DFT results

At the PBEsol ΔSCF on r²SCAN+rVV10 geometries level, a surface Zn atom (bonded to 2 O, and to C of the adsorbate; 1.4 Å below the adsorbate-free surface's top heavy atom) beside the adsorbed product of the step AlMe2* → AlMe* + Me* (earlier: AlMe3 monomer dissociates at its bond to Me) on bare, unpassivated amorphous InGaZnO4 (adsorbate coverage of 0.86 per nm²) (remark: its lab check passed, but had no case like this; one small patch, and a learned potential made the glass; its calibration, in a metal, may not carry over; the product may have lower forms) shows a binding energy Eb of the zinc 2p3/2 level with respect to the vacuum level of the surface without adsorbates (calibrated to one measured line) of 1027.39 eV.